{"compound": "RhSi (rhodium monosilicide)", "space_group": "No. 62", "system": "stoichiometric compound", "method": "RPBE + transition-state theory with r2SCAN vibrations", "remark": "the same calculation in r2SCAN missed its lab check on diffusion in compounds; a lower path may exist", "Arrhenius activation energy at 300 °C of the net-transport (not tracer) diffusivity of whole formula units (along b) [eV]": 3.88, "log10 of the net-transport (not tracer) diffusivity of whole formula units in cm²/s at 100 °C (along b)": -51.7, "log10 of the net-transport (not tracer) diffusivity of whole formula units in cm²/s at 300 °C (along b)": -33.4, "log10 of the net-transport (not tracer) diffusivity of whole formula units in cm²/s at 400 °C (along b)": -28.3}
{"compound": "Cu2Al3", "space_group": "No. 164", "system": "Al-rich by 0.2 at.%", "method": "PBEsol + transition-state theory with r2SCAN vibrations", "remark": "the same calculation in r2SCAN missed its lab check on diffusion in compounds; a lower path may exist", "Arrhenius activation energy at 300 °C of the net-transport (not tracer) diffusivity of whole formula units (in the basal plane) [eV]": 1.28, "log10 of the net-transport (not tracer) diffusivity of whole formula units in cm²/s at 100 °C (in the basal plane)": -18.3, "log10 of the net-transport (not tracer) diffusivity of whole formula units in cm²/s at 300 °C (in the basal plane)": -12.5, "log10 of the net-transport (not tracer) diffusivity of whole formula units in cm²/s at 400 °C (in the basal plane)": -10.8}
{"compound": "AuAl2 (gold dialuminide)", "space_group": "No. 225", "system": "Al-rich by 0.2 at.%", "method": "RPBE + transition-state theory with r2SCAN vibrations", "remark": "the same calculation in r2SCAN missed its lab check on diffusion in compounds; a lower path may exist", "Arrhenius activation energy at 300 °C of the net-transport (not tracer) diffusivity of whole formula units [eV]": 2.16, "log10 of the net-transport (not tracer) diffusivity of whole formula units in cm²/s at 100 °C": -31.0, "log10 of the net-transport (not tracer) diffusivity of whole formula units in cm²/s at 300 °C": -20.8, "log10 of the net-transport (not tracer) diffusivity of whole formula units in cm²/s at 400 °C": -18.0}
{"compound": "Os2Al3", "space_group": "No. 139", "system": "stoichiometric compound", "method": "r2SCAN + transition-state theory with r2SCAN vibrations", "remark": "this method missed its lab check on diffusion in compounds; a lower path may exist; uses lower magnetic states in which it wasn't relaxed", "Arrhenius activation energy at 300 °C of the net-transport (not tracer) diffusivity of whole formula units (in the basal plane) [eV]": 4.39, "log10 of the net-transport (not tracer) diffusivity of whole formula units in cm²/s at 100 °C (in the basal plane)": -61.6, "log10 of the net-transport (not tracer) diffusivity of whole formula units in cm²/s at 300 °C (in the basal plane)": -41.0, "log10 of the net-transport (not tracer) diffusivity of whole formula units in cm²/s at 400 °C (in the basal plane)": -35.2, "prefactor of the net-transport (not tracer) diffusivity of whole formula units (in the basal plane) [cm²/s]": 0.004, "activation volume of the net-transport (not tracer) diffusivity of whole formula units (in the basal plane) [atomic volumes]": 0.95}
{"compound": "Pt2Al3", "space_group": "P-3m1", "system": "0.2 at.% excess Pt", "method": "r2SCAN + transition-state theory with r2SCAN vibrations", "remark": "this method missed its lab check on diffusion in compounds; a lower path may exist", "Arrhenius activation energy at 300 °C of the net-transport (not tracer) diffusivity of whole formula units (in the basal plane) [eV]": 2.22, "log10 of the net-transport (not tracer) diffusivity of whole formula units in cm²/s at 100 °C (in the basal plane)": -33.0, "log10 of the net-transport (not tracer) diffusivity of whole formula units in cm²/s at 300 °C (in the basal plane)": -23.2, "log10 of the net-transport (not tracer) diffusivity of whole formula units in cm²/s at 400 °C (in the basal plane)": -20.3, "prefactor of the net-transport (not tracer) diffusivity of whole formula units (in the basal plane) [cm²/s]": 0.0002, "activation volume of the net-transport (not tracer) diffusivity of whole formula units (in the basal plane) [atomic volumes]": 0.89}
{"compound": "W5Si3 (pentatungsten trisilicide)", "space_group": "No. 140", "system": "stoichiometric compound", "method": "r2SCAN + transition-state theory with r2SCAN vibrations", "remark": "this method missed its lab check on diffusion in compounds; leaves out a mechanism that could be faster; a lower path may exist", "Arrhenius activation energy at 300 °C of the net-transport (not tracer) diffusivity of whole formula units (along c) [eV]": 3.50, "log10 of the net-transport (not tracer) diffusivity of whole formula units in cm²/s at 100 °C (along c)": -48.2, "log10 of the net-transport (not tracer) diffusivity of whole formula units in cm²/s at 300 °C (along c)": -31.7, "log10 of the net-transport (not tracer) diffusivity of whole formula units in cm²/s at 400 °C (along c)": -27.2, "prefactor of the net-transport (not tracer) diffusivity of whole formula units (along c) [cm²/s]": 0.1, "activation volume of the net-transport (not tracer) diffusivity of whole formula units (along c) [atomic volumes]": 0.45}
{"compound": "HfSi2", "space_group": "Cmcm", "system": "0.2 at.% excess Si", "method": "PBEsol + transition-state theory with r2SCAN vibrations", "remark": "the same calculation in r2SCAN missed its lab check on diffusion in compounds; a lower path may exist", "Arrhenius activation energy at 300 °C of the net-transport (not tracer) diffusivity of whole formula units (along b) [eV]": 6.49, "log10 of the net-transport (not tracer) diffusivity of whole formula units in cm²/s at 100 °C (along b)": -86.7, "log10 of the net-transport (not tracer) diffusivity of whole formula units in cm²/s at 300 °C (along b)": -56.1, "log10 of the net-transport (not tracer) diffusivity of whole formula units in cm²/s at 400 °C (along b)": -47.6}
{"compound": "NiSi2 (nickel disilicide)", "space_group": "No. 225", "system": "Si-rich by 0.2 at.%", "method": "PBEsol + transition-state theory with r2SCAN vibrations", "remark": "the same calculation in r2SCAN missed its lab check on diffusion in compounds; which defect holds an off-stoichiometry is unsure; leaves out a mechanism that could be faster", "Arrhenius activation energy at 300 °C of the net-transport (not tracer) diffusivity of whole formula units [eV]": 2.33, "log10 of the net-transport (not tracer) diffusivity of whole formula units in cm²/s at 100 °C": -32.7, "log10 of the net-transport (not tracer) diffusivity of whole formula units in cm²/s at 300 °C": -21.5, "log10 of the net-transport (not tracer) diffusivity of whole formula units in cm²/s at 400 °C": -18.5}
{"compound": "Al8Mo3", "space_group": "No. 12", "system": "no deviation from stoichiometry, 101° between the a and c axes", "method": "r2SCAN + transition-state theory with r2SCAN vibrations", "remark": "this method missed its lab check on diffusion in compounds; a lower path may exist", "Arrhenius activation energy at 300 °C of the net-transport (not tracer) diffusivity of whole formula units (along c) [eV]": 5.28, "log10 of the net-transport (not tracer) diffusivity of whole formula units in cm²/s at 100 °C (along c)": -71.3, "log10 of the net-transport (not tracer) diffusivity of whole formula units in cm²/s at 300 °C (along c)": -46.4, "log10 of the net-transport (not tracer) diffusivity of whole formula units in cm²/s at 400 °C (along c)": -39.5, "prefactor of the net-transport (not tracer) diffusivity of whole formula units (along c) [cm²/s]": 1, "activation volume of the net-transport (not tracer) diffusivity of whole formula units (along c) [atomic volumes]": 1.48}
{"compound": "Al3Zr (zirconium trialuminide)", "space_group": "No. 139", "system": "ZrAl3-type (D0_23), 0.2 at.% Al-rich", "method": "RPBE + transition-state theory with r2SCAN vibrations", "remark": "the same calculation in r2SCAN missed its lab check on diffusion in compounds; a lower path may exist", "Arrhenius activation energy at 300 °C of the net-transport (not tracer) diffusivity of whole formula units (in the basal plane) [eV]": 3.27, "log10 of the net-transport (not tracer) diffusivity of whole formula units in cm²/s at 100 °C (in the basal plane)": -45.8, "log10 of the net-transport (not tracer) diffusivity of whole formula units in cm²/s at 300 °C (in the basal plane)": -30.7, "log10 of the net-transport (not tracer) diffusivity of whole formula units in cm²/s at 400 °C (in the basal plane)": -26.4}
{"compound": "RhAl (rhodium aluminide)", "space_group": "No. 221", "system": "Al-rich by 0.2 at.%", "method": "PBEsol + transition-state theory with r2SCAN vibrations", "remark": "the same calculation in r2SCAN missed its lab check on diffusion in compounds; a lower path may exist", "Arrhenius activation energy at 300 °C of the net-transport (not tracer) diffusivity of whole formula units [eV]": 4.00, "log10 of the net-transport (not tracer) diffusivity of whole formula units in cm²/s at 100 °C": -55.1, "log10 of the net-transport (not tracer) diffusivity of whole formula units in cm²/s at 300 °C": -36.2, "log10 of the net-transport (not tracer) diffusivity of whole formula units in cm²/s at 400 °C": -31.0}
{"compound": "NiSi", "space_group": "Pnma", "system": "stoichiometric crystal", "method": "PBEsol + transition-state theory with r2SCAN vibrations", "remark": "the same calculation in r2SCAN missed its lab check on diffusion in compounds; a lower path may exist", "Arrhenius activation energy at 300 °C of the net-transport (not tracer) diffusivity of whole formula units (along b) [eV]": 3.30, "log10 of the net-transport (not tracer) diffusivity of whole formula units in cm²/s at 100 °C (along b)": -43.7, "log10 of the net-transport (not tracer) diffusivity of whole formula units in cm²/s at 300 °C (along b)": -28.2, "log10 of the net-transport (not tracer) diffusivity of whole formula units in cm²/s at 400 °C (along b)": -23.8}
{"compound": "ZrSi (zirconium monosilicide)", "space_group": "No. 63", "system": "Si-rich by 0.2 at.%", "method": "r2SCAN + transition-state theory with r2SCAN vibrations", "remark": "this method missed its lab check on diffusion in compounds; a lower path may exist", "Arrhenius activation energy at 300 °C of the net-transport (not tracer) diffusivity of whole formula units (along a) [eV]": 3.97, "log10 of the net-transport (not tracer) diffusivity of whole formula units in cm²/s at 100 °C (along a)": -56.9, "log10 of the net-transport (not tracer) diffusivity of whole formula units in cm²/s at 300 °C (along a)": -38.1, "log10 of the net-transport (not tracer) diffusivity of whole formula units in cm²/s at 400 °C (along a)": -32.9, "prefactor of the net-transport (not tracer) diffusivity of whole formula units (along a) [cm²/s]": 0.0006, "activation volume of the net-transport (not tracer) diffusivity of whole formula units (along a) [atomic volumes]": 1.19}
{"compound": "Pd2Al3", "space_group": "No. 164", "system": "Pd-rich by 0.2 at.%", "method": "PBEsol + transition-state theory with r2SCAN vibrations", "remark": "the same calculation in r2SCAN missed its lab check on diffusion in compounds; a lower path may exist", "Arrhenius activation energy at 300 °C of the net-transport (not tracer) diffusivity of whole formula units (along c) [eV]": 3.82, "log10 of the net-transport (not tracer) diffusivity of whole formula units in cm²/s at 100 °C (along c)": -48.1, "log10 of the net-transport (not tracer) diffusivity of whole formula units in cm²/s at 300 °C (along c)": -30.1, "log10 of the net-transport (not tracer) diffusivity of whole formula units in cm²/s at 400 °C (along c)": -25.1}
{"compound": "PdAl", "space_group": "No. 198", "system": "Al-rich by 0.2 at.%", "method": "PBEsol + transition-state theory with r2SCAN vibrations", "remark": "the same calculation in r2SCAN missed its lab check on diffusion in compounds", "Arrhenius activation energy at 300 °C of the net-transport (not tracer) diffusivity of whole formula units [eV]": 3.14, "log10 of the net-transport (not tracer) diffusivity of whole formula units in cm²/s at 100 °C": -43.1, "log10 of the net-transport (not tracer) diffusivity of whole formula units in cm²/s at 300 °C": -28.4, "log10 of the net-transport (not tracer) diffusivity of whole formula units in cm²/s at 400 °C": -24.3}
{"compound": "Al3Ta (tantalum trialuminide)", "space_group": "No. 139", "system": "D0_22-ordered, no deviation from stoichiometry", "method": "r2SCAN + transition-state theory with r2SCAN vibrations", "remark": "this method missed its lab check on diffusion in compounds; a lower path may exist", "Arrhenius activation energy at 300 °C of the net-transport (not tracer) diffusivity of whole formula units (in the basal plane) [eV]": 4.32, "log10 of the net-transport (not tracer) diffusivity of whole formula units in cm²/s at 100 °C (in the basal plane)": -58.4, "log10 of the net-transport (not tracer) diffusivity of whole formula units in cm²/s at 300 °C (in the basal plane)": -38.0, "log10 of the net-transport (not tracer) diffusivity of whole formula units in cm²/s at 400 °C (in the basal plane)": -32.3, "prefactor of the net-transport (not tracer) diffusivity of whole formula units (in the basal plane) [cm²/s]": 1, "activation volume of the net-transport (not tracer) diffusivity of whole formula units (in the basal plane) [atomic volumes]": 1.62}
{"compound": "Re2Al", "space_group": "No. 139", "system": "Al-rich by 0.2 at.%", "method": "RPBE + transition-state theory with an assumed prefactor", "remark": "the same calculation in r2SCAN missed its lab check on diffusion in compounds; the path's top is no true saddle, so the barrier is a little low; a lower path may exist", "Arrhenius activation energy at 300 °C of the net-transport (not tracer) diffusivity of whole formula units (in the basal plane) [eV]": 3.90, "log10 of the net-transport (not tracer) diffusivity of whole formula units in cm²/s at 100 °C (in the basal plane)": -54.7, "log10 of the net-transport (not tracer) diffusivity of whole formula units in cm²/s at 300 °C (in the basal plane)": -36.3, "log10 of the net-transport (not tracer) diffusivity of whole formula units in cm²/s at 400 °C (in the basal plane)": -31.2}
{"compound": "TiSi2 (titanium disilicide)", "space_group": "No. 63", "system": "Ti-rich by 0.2 at.%", "method": "RPBE + transition-state theory with r2SCAN vibrations", "remark": "the same calculation in r2SCAN missed its lab check on diffusion in compounds; leaves out a mechanism that could be faster; a lower path may exist", "Arrhenius activation energy at 300 °C of the net-transport (not tracer) diffusivity of whole formula units (along b) [eV]": 5.38, "log10 of the net-transport (not tracer) diffusivity of whole formula units in cm²/s at 100 °C (along b)": -67.8, "log10 of the net-transport (not tracer) diffusivity of whole formula units in cm²/s at 300 °C (along b)": -42.6, "log10 of the net-transport (not tracer) diffusivity of whole formula units in cm²/s at 400 °C (along b)": -35.6}
{"compound": "Al3Ti", "space_group": "I4/mmm", "system": "stoichiometric crystal, D022 structure", "method": "PBEsol + transition-state theory with r2SCAN vibrations", "remark": "the same calculation in r2SCAN missed its lab check on diffusion in compounds", "Arrhenius activation energy at 300 °C of the net-transport (not tracer) diffusivity of whole formula units (in the basal plane) [eV]": 4.19, "log10 of the net-transport (not tracer) diffusivity of whole formula units in cm²/s at 100 °C (in the basal plane)": -56.0, "log10 of the net-transport (not tracer) diffusivity of whole formula units in cm²/s at 300 °C (in the basal plane)": -36.2, "log10 of the net-transport (not tracer) diffusivity of whole formula units in cm²/s at 400 °C (in the basal plane)": -30.8}
{"compound": "TiSi (titanium monosilicide)", "space_group": "No. 62", "system": "Si-rich by 0.2 at.%", "method": "RPBE + transition-state theory with r2SCAN vibrations", "remark": "the same calculation in r2SCAN missed its lab check on diffusion in compounds; leaves out a mechanism that could be faster; a lower path may exist", "Arrhenius activation energy at 300 °C of the net-transport (not tracer) diffusivity of whole formula units (along b) [eV]": 3.31, "log10 of the net-transport (not tracer) diffusivity of whole formula units in cm²/s at 100 °C (along b)": -47.8, "log10 of the net-transport (not tracer) diffusivity of whole formula units in cm²/s at 300 °C (along b)": -32.2, "log10 of the net-transport (not tracer) diffusivity of whole formula units in cm²/s at 400 °C (along b)": -27.9}
{"compound": "Ni2Si (dinickel silicide)", "space_group": "No. 62", "system": "Ni-rich by 0.2 at.%", "method": "PBEsol + transition-state theory with r2SCAN vibrations", "remark": "the same calculation in r2SCAN missed its lab check on diffusion in compounds; a lower path may exist", "Arrhenius activation energy at 300 °C of the net-transport (not tracer) diffusivity of whole formula units (along c) [eV]": 2.72, "log10 of the net-transport (not tracer) diffusivity of whole formula units in cm²/s at 100 °C (along c)": -38.9, "log10 of the net-transport (not tracer) diffusivity of whole formula units in cm²/s at 300 °C (along c)": -26.1, "log10 of the net-transport (not tracer) diffusivity of whole formula units in cm²/s at 400 °C (along c)": -22.5}
{"compound": "PdSi (palladium monosilicide)", "space_group": "No. 62", "system": "Pd-rich by 0.2 at.%", "method": "PBEsol + transition-state theory with r2SCAN vibrations", "remark": "the same calculation in r2SCAN missed its lab check on diffusion in compounds; a lower path may exist", "Arrhenius activation energy at 300 °C of the net-transport (not tracer) diffusivity of whole formula units (along c) [eV]": 1.50, "log10 of the net-transport (not tracer) diffusivity of whole formula units in cm²/s at 100 °C (along c)": -25.2, "log10 of the net-transport (not tracer) diffusivity of whole formula units in cm²/s at 300 °C (along c)": -18.1, "log10 of the net-transport (not tracer) diffusivity of whole formula units in cm²/s at 400 °C (along c)": -16.1}
{"compound": "NbSi2 (niobium disilicide)", "space_group": "No. 180", "system": "Nb-rich by 0.2 at.%", "method": "PBEsol + transition-state theory with r2SCAN vibrations", "remark": "the same calculation in r2SCAN missed its lab check on diffusion in compounds; a lower path may exist", "Arrhenius activation energy at 300 °C of the net-transport (not tracer) diffusivity of whole formula units (in the basal plane) [eV]": 2.11, "log10 of the net-transport (not tracer) diffusivity of whole formula units in cm²/s at 100 °C (in the basal plane)": -34.1, "log10 of the net-transport (not tracer) diffusivity of whole formula units in cm²/s at 300 °C (in the basal plane)": -23.9, "log10 of the net-transport (not tracer) diffusivity of whole formula units in cm²/s at 400 °C (in the basal plane)": -21.2}
{"compound": "CuAl2", "space_group": "I4/mcm", "system": "0.2 at.% excess Al", "method": "PBEsol + transition-state theory with r2SCAN vibrations", "remark": "the same calculation in r2SCAN missed its lab check on diffusion in compounds; a lower path may exist", "Arrhenius activation energy at 300 °C of the net-transport (not tracer) diffusivity of whole formula units (along c) [eV]": 1.20, "log10 of the net-transport (not tracer) diffusivity of whole formula units in cm²/s at 100 °C (along c)": -20.9, "log10 of the net-transport (not tracer) diffusivity of whole formula units in cm²/s at 300 °C (along c)": -15.2, "log10 of the net-transport (not tracer) diffusivity of whole formula units in cm²/s at 400 °C (along c)": -13.7}
{"compound": "Al3Y", "space_group": "No. 194", "system": "Al-rich by 0.2 at.%", "method": "RPBE + transition-state theory with r2SCAN vibrations", "remark": "the same calculation in r2SCAN missed its lab check on diffusion in compounds; a lower path may exist", "Arrhenius activation energy at 300 °C of the net-transport (not tracer) diffusivity of whole formula units (along c) [eV]": 3.18, "log10 of the net-transport (not tracer) diffusivity of whole formula units in cm²/s at 100 °C (along c)": -44.4, "log10 of the net-transport (not tracer) diffusivity of whole formula units in cm²/s at 300 °C (along c)": -29.4, "log10 of the net-transport (not tracer) diffusivity of whole formula units in cm²/s at 400 °C (along c)": -25.3}
{"compound": "Cu3Al", "space_group": "No. 59", "system": "stoichiometric composition, lattice parameter a smaller than b", "method": "r2SCAN + transition-state theory with r2SCAN vibrations", "remark": "this method missed its lab check on diffusion in compounds; leaves out a mechanism that could be faster; a lower path may exist", "Arrhenius activation energy at 300 °C of the net-transport (not tracer) diffusivity of whole formula units (along a) [eV]": 2.21, "log10 of the net-transport (not tracer) diffusivity of whole formula units in cm²/s at 100 °C (along a)": -30.8, "log10 of the net-transport (not tracer) diffusivity of whole formula units in cm²/s at 300 °C (along a)": -20.4, "log10 of the net-transport (not tracer) diffusivity of whole formula units in cm²/s at 400 °C (along a)": -17.5, "prefactor of the net-transport (not tracer) diffusivity of whole formula units (along a) [cm²/s]": 0.1, "activation volume of the net-transport (not tracer) diffusivity of whole formula units (along a) [atomic volumes]": 0.89}
{"compound": "HfSi (hafnium monosilicide)", "space_group": "No. 62", "system": "stoichiometric compound", "method": "PBEsol + transition-state theory with r2SCAN vibrations", "remark": "the same calculation in r2SCAN missed its lab check on diffusion in compounds; a lower path may exist", "Arrhenius activation energy at 300 °C of the net-transport (not tracer) diffusivity of whole formula units (along b) [eV]": 5.76, "log10 of the net-transport (not tracer) diffusivity of whole formula units in cm²/s at 100 °C (along b)": -77.6, "log10 of the net-transport (not tracer) diffusivity of whole formula units in cm²/s at 300 °C (along b)": -50.5, "log10 of the net-transport (not tracer) diffusivity of whole formula units in cm²/s at 400 °C (along b)": -42.9}
{"compound": "Al4Ca", "space_group": "No. 139", "system": "Ca-rich by 0.2 at.%", "method": "PBEsol + transition-state theory with r2SCAN vibrations", "remark": "the same calculation in r2SCAN missed its lab check on diffusion in compounds; a lower path may exist", "Arrhenius activation energy at 300 °C of the net-transport (not tracer) diffusivity of whole formula units (in the basal plane) [eV]": 1.35, "log10 of the net-transport (not tracer) diffusivity of whole formula units in cm²/s at 100 °C (in the basal plane)": -22.1, "log10 of the net-transport (not tracer) diffusivity of whole formula units in cm²/s at 300 °C (in the basal plane)": -15.6, "log10 of the net-transport (not tracer) diffusivity of whole formula units in cm²/s at 400 °C (in the basal plane)": -13.8}
{"compound": "ZrAl", "space_group": "No. 63", "system": "Al-rich by 0.2 at.%", "method": "RPBE + transition-state theory with r2SCAN vibrations", "remark": "the same calculation in r2SCAN missed its lab check on diffusion in compounds; a lower path may exist", "Arrhenius activation energy at 300 °C of the net-transport (not tracer) diffusivity of whole formula units (along c) [eV]": 3.45, "log10 of the net-transport (not tracer) diffusivity of whole formula units in cm²/s at 100 °C (along c)": -48.9, "log10 of the net-transport (not tracer) diffusivity of whole formula units in cm²/s at 300 °C (along c)": -33.0, "log10 of the net-transport (not tracer) diffusivity of whole formula units in cm²/s at 400 °C (along c)": -28.4}
{"compound": "Zr2Si", "space_group": "I4/mcm", "system": "0.2 at.% excess Zr", "method": "PBEsol + transition-state theory with r2SCAN vibrations", "remark": "the same calculation in r2SCAN missed its lab check on diffusion in compounds; a lower path may exist", "Arrhenius activation energy at 300 °C of the net-transport (not tracer) diffusivity of whole formula units (along c) [eV]": 2.09, "log10 of the net-transport (not tracer) diffusivity of whole formula units in cm²/s at 100 °C (along c)": -33.8, "log10 of the net-transport (not tracer) diffusivity of whole formula units in cm²/s at 300 °C (along c)": -23.9, "log10 of the net-transport (not tracer) diffusivity of whole formula units in cm²/s at 400 °C (along c)": -21.1}
{"compound": "VSi2 (vanadium disilicide)", "space_group": "No. 180", "system": "Si-rich by 0.2 at.%", "method": "RPBE + transition-state theory with r2SCAN vibrations", "remark": "the same calculation in r2SCAN missed its lab check on diffusion in compounds; leaves out a mechanism that could be faster; a lower path may exist", "Arrhenius activation energy at 300 °C of the net-transport (not tracer) diffusivity of whole formula units (in the basal plane) [eV]": 4.30, "log10 of the net-transport (not tracer) diffusivity of whole formula units in cm²/s at 100 °C (in the basal plane)": -61.0, "log10 of the net-transport (not tracer) diffusivity of whole formula units in cm²/s at 300 °C (in the basal plane)": -40.9, "log10 of the net-transport (not tracer) diffusivity of whole formula units in cm²/s at 400 °C (in the basal plane)": -35.2}
{"compound": "YSi (yttrium monosilicide)", "space_group": "No. 63", "system": "stoichiometric compound", "method": "PBEsol + transition-state theory with r2SCAN vibrations", "remark": "the same calculation in r2SCAN missed its lab check on diffusion in compounds; a lower path may exist", "Arrhenius activation energy at 300 °C of the net-transport (not tracer) diffusivity of whole formula units (along b) [eV]": 4.93, "log10 of the net-transport (not tracer) diffusivity of whole formula units in cm²/s at 100 °C (along b)": -66.0, "log10 of the net-transport (not tracer) diffusivity of whole formula units in cm²/s at 300 °C (along b)": -42.7, "log10 of the net-transport (not tracer) diffusivity of whole formula units in cm²/s at 400 °C (along b)": -36.3}